Relaxed structures from a DFT study of Mg on Al's site at the Sb core of the 30° Shockley partial in AlSb (F-43m)

They can include metastable forms and reference structures, such as a clean host or a free molecule. Learned potentials proposed many of the starting structures, and made any amorphous part.

The defect in the dipole's cell (Al287MgSb288, charge -1), relaxed in r2SCAN:
576
Lattice="23.3494 -21.4254 1.0394 22.1577 21.4254 -0.9375 0 0 17.4789" pbc="T T T"
Sb 13.61 10.253 -0.4
Al 16.153 11.132 -0.262
Al 31.258 11.153 -0.323
Sb 18.731 6.689 -0.211
Sb 26.299 6.657 -0.177
Al 28.812 7.54 -0.236
Al 21.26 7.566 -0.175
Sb 21.228 10.239 -0.189
Sb 28.77 10.201 -0.239
Al 23.754 11.123 -0.184
Sb 16.181 13.814 -0.234
Al 18.72 14.698 -0.155
Al 26.269 14.685 -0.178
Sb 23.865 3.1 -0.091
Al 18.803 4.017 -0.139
Al 26.379 3.989 -0.117
Sb 23.748 13.799 -0.145
Sb 18.792 17.374 -0.063
Sb 26.304 17.362 -0.095
Al 23.996 0.43 0.04
Al 16.577 0.467 0.046
Al 21.332 18.281 -0.036
Sb 14.127 -0.469 0.132
Al 14.121 -3.151 0.3
Al 29.269 -3.114 0.254
Sb 31.912 -7.558 0.422
Sb 34.465 -3.906 0.416
Mg 11.68 -6.953 0.474
Al 34.444 -6.61 0.524
Sb 11.735 -4.229 0.509
Sb 9.036 -7.65 0.667
Al 6.655 -3.157 0.772
Al 37.026 -3.063 0.911
Sb 6.698 -0.458 0.932
Al 4.252 0.483 1.044
Sb 44.902 -0.463 1.166
Al 42.403 0.447 1.231
Sb 4.608 3.143 1.321
Sb 37.194 -0.404 1.366
Al 7.174 4.019 1.396
Sb 7.236 6.698 1.496
Al 37.579 4.082 1.614
Sb 37.619 6.742 1.652
Al 9.789 7.552 1.702
Sb 12.439 3.079 1.826
Sb 35.072 3.261 1.809
Al 32.587 7.636 1.805
Sb 32.572 10.293 1.825
Al 12.343 11.175 1.761
Sb 14.91 6.686 1.868
Sb 30.096 6.681 1.939
Sb 17.428 10.248 1.937
Sb 10.426 -0.652 1.995
Al 14.967 4.008 1.951
Al 30.16 4.007 2.006
Sb 22.523 6.67 2.019
Al 17.447 7.57 1.96
Al 25.044 7.555 2.009
Sb 25.007 10.227 1.999
Al 19.962 11.13 1.994
Al 27.525 11.113 1.953
Sb 19.974 13.806 2.033
Sb 27.484 13.784 2.008
Sb 32.741 -0.45 2.12
Sb 20.074 3.113 2.068
Sb 27.653 3.108 2.071
Al 22.596 3.997 2.082
Al 22.502 14.697 2.051
Sb 22.562 17.374 2.142
Al 25.089 18.278 2.116
Sb 25.302 -0.459 2.22
Al 12.816 0.449 2.248
Al 20.234 0.444 2.244
Al 27.812 0.437 2.182
Sb 17.73 -0.453 2.291
Sb 20.402 -18.298 2.394
Al 22.921 -17.391 2.358
Sb 22.992 -14.715 2.44
Al 22.99 -6.689 2.448
Sb 22.928 -4.015 2.375
Al 17.868 -3.13 2.405
Al 25.449 -3.129 2.381
Al 17.97 -13.801 2.504
Al 25.519 -13.823 2.452
Sb 17.974 -11.132 2.53
Sb 25.547 -11.146 2.482
Al 28.078 -10.258 2.53
Al 20.489 -10.248 2.483
Sb 20.473 -7.575 2.463
Sb 28.074 -7.58 2.5
Sb 15.374 -4.038 2.491
Sb 30.565 -4.008 2.48
Al 33.091 -3.073 2.532
Al 15.413 -6.72 2.571
Al 30.605 -6.685 2.581
Al 10.42 -3.277 2.59
Al 35.056 0.723 2.618
Sb 33.165 -11.176 2.69
Al 12.95 -10.27 2.702
Sb 35.715 -7.553 2.741
Sb 12.953 -7.641 2.78
Al 7.834 -6.77 2.843
Sb 7.899 -4.098 2.903
Al 38.265 -6.699 2.981
Al 8.161 0.467 2.999
Sb 38.325 -4.021 3.07
Al 40.889 -3.143 3.17
Sb 3.082 -0.463 3.238
Al 0.591 0.456 3.3
Sb 41.153 -0.474 3.397
Al 38.656 0.4 3.501
Sb 8.497 3.093 3.565
Sb 38.803 3.1 3.748
Al 11.076 3.914 3.943
Sb 11.073 6.619 3.917
Al 36.374 7.596 3.869
Al 33.869 4.183 4.005
Sb 33.828 6.82 3.995
Al 13.608 7.556 4.029
Sb 13.61 10.251 3.972
Al 31.314 11.147 4.031
Al 28.834 7.572 4.128
Sb 28.799 10.243 4.126
Al 16.15 11.138 4.11
Sb 16.171 13.822 4.141
Sb 16.253 3.111 4.177
Sb 31.426 3.108 4.177
Al 18.788 3.999 4.234
Al 26.387 4 4.249
Sb 18.721 6.675 4.16
Sb 26.32 6.673 4.19
Al 21.252 7.559 4.196
Sb 21.226 10.235 4.181
Al 23.752 11.124 4.188
Sb 23.748 13.801 4.231
Al 18.712 14.699 4.22
Al 26.266 14.695 4.202
Al 31.52 0.413 4.33
Sb 23.875 3.109 4.275
Sb 18.773 17.375 4.319
Sb 26.345 17.376 4.272
Al 21.31 18.28 4.34
Sb 21.536 -0.454 4.417
Sb 29.02 -0.459 4.412
Al 16.402 0.444 4.442
Al 24.039 0.439 4.396
Sb 24.166 -18.291 4.537
Al 19.146 -17.399 4.596
Al 26.702 -17.386 4.553
Sb 26.781 -14.709 4.64
Al 21.731 -13.823 4.633
Sb 24.261 -7.58 4.642
Sb 19.152 -4.021 4.584
Sb 26.73 -4.022 4.589
Al 21.659 -3.126 4.552
Al 29.255 -3.121 4.631
Sb 13.875 -0.475 4.557
Sb 19.214 -14.72 4.671
Al 29.319 -13.821 4.711
Sb 21.751 -11.145 4.664
Sb 29.359 -11.138 4.729
Al 16.719 -10.254 4.731
Al 24.274 -10.256 4.663
Sb 16.724 -7.585 4.724
Al 19.225 -6.694 4.661
Al 26.788 -6.696 4.671
Al 14.094 -3.15 4.664
Sb 14.224 -11.185 4.837
Al 31.899 -10.249 4.849
Sb 31.917 -7.554 4.79
Sb 34.483 -3.904 4.781
Al 11.645 -6.71 4.884
Al 34.451 -6.609 4.89
Sb 11.586 -4.004 4.882
Sb 9.13 -7.611 5.007
Al 6.719 -3.162 5.126
Sb 6.977 -0.474 5.24
Al 35.116 0.72 5.233
Al 37.067 -3.097 5.259
Al 4.45 0.452 5.376
Sb 44.822 -0.463 5.561
Al 42.325 0.449 5.638
Sb 37.431 -0.473 5.714
Sb 4.639 3.127 5.68
Al 7.194 4.007 5.747
Sb 7.247 6.689 5.854
Al 37.61 4.073 5.958
Sb 37.636 6.729 6.03
Sb 35.116 3.236 6.134
Al 9.794 7.551 6.065
Al 12.342 11.177 6.13
Sb 12.397 3.045 6.217
Sb 14.896 6.663 6.242
Al 32.583 7.635 6.207
Sb 32.566 10.291 6.213
Al 14.942 3.978 6.33
Al 30.149 4.012 6.342
Sb 30.089 6.687 6.308
Al 17.436 7.557 6.33
Sb 17.423 10.237 6.303
Al 27.533 11.111 6.323
Sb 20.081 3.113 6.435
Sb 27.645 3.11 6.441
Sb 22.528 6.671 6.386
Al 25.05 7.556 6.374
Sb 25.012 10.228 6.367
Al 19.959 11.123 6.363
Sb 19.973 13.8 6.401
Sb 27.514 13.781 6.365
Al 22.5 14.696 6.421
Sb 32.961 -0.39 6.473
Al 22.602 3.999 6.45
Sb 22.569 17.373 6.501
Al 25.096 18.285 6.471
Sb 17.758 -0.459 6.592
Sb 25.271 -0.461 6.612
Al 20.256 0.443 6.576
Al 27.77 0.438 6.583
Al 22.909 -17.39 6.732
Sb 20.386 -18.298 6.768
Sb 22.988 -14.714 6.811
Al 25.514 -13.815 6.823
Sb 20.485 -7.577 6.847
Al 22.998 -6.69 6.826
Sb 15.377 -4.043 6.835
Sb 22.927 -4.017 6.752
Sb 30.59 -3.986 6.845
Al 17.876 -3.133 6.756
Al 25.445 -3.13 6.755
Al 12.665 0.422 6.801
Al 17.981 -13.804 6.873
Sb 17.983 -11.135 6.906
Sb 25.549 -11.138 6.851
Al 20.498 -10.25 6.858
Al 28.082 -10.25 6.903
Sb 28.085 -7.57 6.869
Al 15.428 -6.719 6.899
Al 30.619 -6.669 6.948
Al 33.122 -3.039 6.889
Al 12.941 -10.294 7.007
Sb 12.925 -7.634 7.017
Sb 33.166 -11.177 7.058
Sb 35.709 -7.551 7.114
Al 7.873 -6.771 7.217
Al 10.38 -3.286 7.185
Sb 7.866 -4.108 7.31
Al 38.256 -6.694 7.362
Sb 38.306 -4.013 7.468
Sb 3.127 -0.454 7.53
Al 40.868 -3.135 7.553
Al 0.629 0.458 7.616
Al 8.004 0.482 7.556
Sb 10.37 -0.668 7.81
Sb 41.061 -0.46 7.82
Al 38.555 0.467 7.963
Sb 8.462 3.113 7.954
Sb 38.791 3.137 8.135
Al 36.367 7.613 8.226
Al 11.055 3.925 8.325
Al 33.869 4.061 8.349
Sb 11.063 6.626 8.289
Sb 13.609 10.251 8.34
Sb 33.854 6.731 8.355
Al 13.602 7.556 8.399
Al 31.299 11.143 8.412
Sb 16.274 3.111 8.544
Sb 31.392 3.137 8.535
Sb 18.729 6.683 8.528
Al 28.827 7.558 8.503
Sb 28.792 10.229 8.5
Al 16.151 11.131 8.478
Sb 16.176 13.813 8.506
Al 31.607 0.475 8.616
Sb 23.871 3.106 8.648
Al 18.798 4.01 8.6
Al 26.385 3.999 8.622
Sb 26.311 6.671 8.562
Al 21.259 7.563 8.564
Sb 21.229 10.237 8.55
Al 23.755 11.123 8.556
Sb 23.753 13.799 8.595
Al 18.714 14.698 8.585
Al 26.276 14.686 8.563
Sb 26.301 17.363 8.644
Sb 29.099 -0.448 8.746
Sb 18.791 17.374 8.677
Al 21.331 18.282 8.703
Sb 21.488 -0.453 8.798
Al 23.999 0.434 8.779
Al 16.57 0.452 8.786
Sb 24.175 -18.29 8.898
Al 26.712 -17.389 8.909
Al 21.645 -3.125 8.923
Sb 14.116 -0.493 8.874
Al 19.148 -17.396 8.975
Sb 19.218 -14.719 9.044
Sb 26.785 -14.712 9.001
Al 21.734 -13.823 9.006
Sb 21.76 -11.147 9.035
Al 24.281 -10.254 9.035
Sb 24.279 -7.578 9.011
Al 19.199 -6.691 9.022
Al 26.801 -6.688 9.039
Sb 19.133 -4.016 8.956
Sb 26.743 -4.013 8.956
Al 14.141 -3.179 9.037
Al 29.271 -3.114 8.993
Al 29.326 -13.833 9.074
Sb 29.36 -11.147 9.097
Al 16.71 -10.256 9.098
Sb 16.686 -7.583 9.087
Sb 14.195 -11.144 9.194
Al 31.898 -10.253 9.218
Sb 31.911 -7.558 9.162
Al 11.688 -6.874 9.235
Sb 11.709 -4.242 9.246
Sb 34.464 -3.907 9.156
Al 34.443 -6.61 9.264
Sb 9.133 -7.628 9.386
Al 6.65 -3.156 9.512
Al 37.026 -3.064 9.651
Sb 6.7 -0.46 9.672
Al 4.252 0.484 9.784
Sb 44.901 -0.462 9.905
Al 42.402 0.447 9.971
Sb 37.194 -0.405 10.107
Sb 4.61 3.142 10.06
Al 7.179 4.011 10.135
Sb 7.237 6.692 10.235
Al 37.583 4.07 10.352
Sb 37.628 6.727 10.386
Al 9.789 7.55 10.441
Sb 35.072 3.26 10.55
Al 32.59 7.626 10.547
Al 12.342 11.174 10.5
Sb 12.438 3.071 10.565
Sb 14.909 6.682 10.607
Sb 32.57 10.284 10.575
Sb 10.437 -0.676 10.737
Al 14.966 4.003 10.691
Al 30.16 4.008 10.745
Sb 30.096 6.683 10.68
Al 17.445 7.568 10.699
Al 25.048 7.558 10.748
Sb 17.427 10.246 10.675
Sb 25.014 10.231 10.737
Al 19.961 11.129 10.732
Al 27.535 11.116 10.696
Sb 27.521 13.787 10.73
Sb 20.075 3.114 10.808
Sb 27.654 3.11 10.81
Al 22.597 3.999 10.821
Sb 22.526 6.672 10.757
Sb 19.97 13.806 10.77
Al 22.497 14.697 10.786
Sb 32.741 -0.451 10.86
Al 27.813 0.438 10.921
Sb 22.561 17.374 10.881
Al 25.088 18.28 10.858
Sb 17.729 -0.452 11.032
Sb 25.303 -0.457 10.959
Al 12.821 0.442 10.994
Al 20.235 0.444 10.983
Sb 20.402 -18.299 11.135
Al 22.921 -17.391 11.098
Sb 22.931 -4.014 11.115
Al 17.875 -3.128 11.144
Al 25.451 -3.127 11.12
Sb 22.993 -14.716 11.182
Al 17.976 -13.808 11.242
Al 25.52 -13.824 11.192
Sb 25.548 -11.146 11.223
Al 20.497 -10.25 11.22
Sb 20.488 -7.577 11.195
Sb 28.075 -7.58 11.242
Al 23.002 -6.688 11.184
Sb 15.376 -4.035 11.239
Sb 30.565 -4.008 11.22
Sb 17.983 -11.139 11.268
Al 28.079 -10.258 11.27
Al 15.425 -6.713 11.285
Al 30.606 -6.685 11.322
Al 33.091 -3.073 11.272
Sb 33.164 -11.177 11.429
Al 12.943 -10.291 11.412
Sb 12.925 -7.63 11.428
Al 10.408 -3.292 11.368
Al 35.055 0.722 11.359
Sb 35.713 -7.553 11.481
Al 7.881 -6.761 11.596
Sb 7.888 -4.094 11.648
Al 38.262 -6.699 11.721
Al 8.165 0.453 11.743
Sb 38.324 -4.021 11.81
Al 40.888 -3.143 11.91
Sb 3.081 -0.461 11.976
Al 0.59 0.457 12.04
Sb 41.152 -0.474 12.137
Al 38.655 0.4 12.243
Sb 8.502 3.082 12.304
Sb 38.803 3.1 12.492
Al 36.375 7.593 12.589
Al 11.079 3.913 12.682
Al 33.869 4.184 12.746
Sb 11.073 6.618 12.655
Sb 33.829 6.822 12.739
Sb 13.61 10.251 12.711
Al 13.608 7.555 12.768
Al 16.15 11.138 12.849
Al 31.316 11.149 12.787
Sb 16.254 3.111 12.917
Sb 31.426 3.108 12.916
Sb 18.722 6.675 12.899
Sb 26.321 6.674 12.93
Al 21.252 7.559 12.935
Al 28.836 7.573 12.871
Sb 21.227 10.235 12.918
Sb 28.801 10.244 12.87
Al 23.753 11.124 12.925
Sb 16.17 13.821 12.88
Al 26.269 14.694 12.922
Sb 23.876 3.11 13.015
Al 18.789 4 12.974
Al 26.387 4 12.989
Sb 23.75 13.802 12.956
Al 18.711 14.699 12.959
Sb 26.345 17.375 13.01
Al 24.04 0.439 13.135
Al 31.52 0.414 13.069
Sb 18.772 17.376 13.059
Al 21.31 18.28 13.079
Sb 21.537 -0.453 13.156
Sb 29.02 -0.459 13.151
Al 16.403 0.445 13.186
Sb 24.166 -18.29 13.278
Al 19.146 -17.399 13.336
Al 26.703 -17.386 13.293
Sb 19.152 -4.019 13.325
Sb 26.73 -4.022 13.329
Al 21.659 -3.125 13.291
Sb 13.876 -0.473 13.304
Sb 19.214 -14.72 13.413
Sb 26.781 -14.709 13.381
Al 21.731 -13.822 13.374
Al 29.32 -13.822 13.449
Sb 21.751 -11.145 13.406
Al 24.274 -10.255 13.403
Sb 16.732 -7.587 13.437
Sb 24.26 -7.579 13.383
Al 19.23 -6.693 13.379
Al 26.787 -6.695 13.411
Al 14.096 -3.149 13.42
Al 29.255 -3.12 13.37
Sb 29.359 -11.139 13.469
Al 16.722 -10.256 13.463
Sb 31.917 -7.555 13.531
Sb 34.483 -3.904 13.521
Sb 14.227 -11.188 13.55
Al 31.899 -10.249 13.589
Al 11.651 -6.712 13.601
Al 34.45 -6.609 13.63
Sb 11.59 -4.006 13.64
Sb 9.137 -7.61 13.768
Al 6.72 -3.163 13.888
Al 37.067 -3.097 13.999
Sb 6.976 -0.474 13.984
Al 35.116 0.722 13.974
Al 4.449 0.452 14.115
Sb 44.821 -0.462 14.3
Al 42.324 0.45 14.378
Sb 4.639 3.127 14.419
Sb 37.43 -0.472 14.455
Al 7.195 4.006 14.483
Sb 7.248 6.689 14.591
Al 37.606 4.085 14.697
Sb 37.628 6.744 14.767
Al 9.795 7.551 14.803
Sb 35.116 3.238 14.874
Al 12.343 11.177 14.87
Sb 12.399 3.053 14.956
Sb 14.898 6.667 14.981
Sb 30.091 6.687 15.049
Al 32.582 7.651 14.95
Sb 17.425 10.239 15.042
Sb 32.572 10.306 14.967
Al 14.945 3.983 15.069
Al 30.15 4.014 15.082
Sb 22.526 6.671 15.124
Al 17.438 7.56 15.069
Al 25.047 7.554 15.113
Sb 25.008 10.226 15.104
Al 19.96 11.124 15.101
Al 27.527 11.11 15.067
Sb 19.977 13.801 15.136
Sb 27.487 13.78 15.089
Sb 32.961 -0.389 15.213
Sb 20.081 3.115 15.174
Sb 27.645 3.109 15.18
Al 22.602 3.998 15.189
Al 22.505 14.696 15.154
Sb 22.57 17.373 15.239
Al 25.096 18.282 15.212
Sb 17.761 -0.456 15.333
Al 20.258 0.445 15.315
Al 27.77 0.437 15.322
Sb 25.27 -0.462 15.351
Sb 20.385 -18.296 15.509
Al 22.908 -17.389 15.472
Sb 22.924 -4.017 15.492
Al 17.87 -3.132 15.497
Al 25.443 -3.131 15.494
Al 12.663 0.433 15.547
Sb 22.986 -14.713 15.552
Al 17.976 -13.798 15.612
Al 25.513 -13.814 15.563
Sb 17.976 -11.13 15.647
Sb 25.547 -11.137 15.592
Al 20.491 -10.246 15.596
Al 28.08 -10.249 15.642
Sb 20.469 -7.573 15.583
Sb 28.083 -7.569 15.61
Al 15.442 -6.724 15.609
Al 22.987 -6.69 15.563
Sb 15.377 -4.041 15.586
Sb 30.59 -3.986 15.584
Al 33.122 -3.038 15.629
Al 12.955 -10.28 15.718
Sb 12.986 -7.651 15.654
Al 30.617 -6.669 15.689
Sb 33.167 -11.177 15.797
Sb 35.711 -7.551 15.853
Al 7.843 -6.782 15.982
Al 10.397 -3.272 15.964
Al 38.258 -6.694 16.102
Sb 7.88 -4.112 16.056
Sb 38.306 -4.013 16.208
Al 40.867 -3.133 16.293
Sb 3.126 -0.455 16.269
Al 7.999 0.496 16.298
Al 0.629 0.457 16.355
Sb 10.363 -0.644 16.548
Sb 41.059 -0.457 16.56
Al 38.554 0.475 16.703
Sb 8.459 3.125 16.695
Sb 38.787 3.147 16.875
Sb 11.065 6.629 17.029
Al 36.361 7.636 16.967
Al 11.055 3.929 17.064
Al 33.868 4.067 17.088
Sb 33.853 6.737 17.095
Al 13.604 7.558 17.138
Sb 16.281 3.124 17.283
Sb 31.392 3.138 17.274
Al 31.607 0.476 17.356
Sb 21.486 -0.456 17.538
Sb 29.099 -0.448 17.485
Sb 24.176 -18.29 17.637
Al 26.712 -17.388 17.648
Al 19.145 -17.391 17.715
Sb 26.785 -14.711 17.74
Al 21.73 -13.819 17.746
Sb 19.129 -4.017 17.696
Sb 26.742 -4.013 17.695
Al 21.64 -3.128 17.662
Sb 19.212 -14.714 17.785
Al 29.326 -13.832 17.811
Sb 21.754 -11.143 17.775
Sb 29.36 -11.146 17.835
Al 24.276 -10.253 17.774
Al 16.697 -10.246 17.838
Sb 16.669 -7.575 17.83
Sb 24.268 -7.577 17.751
Al 19.182 -6.693 17.764
Al 26.794 -6.689 17.779
Sb 14.18 -11.123 17.936
Al 31.898 -10.253 17.957
